At the r2SCAN + T-matrix level, an iron substitutional on carbon in 4H-SiC [P6_3mc] (4H, C k site, neutral charge state, off-site Fe (interstitial–vacancy-like)) (remark: not checked against measurements) shows a phonon-scattering resonance frequency f_res of 4.2 THz.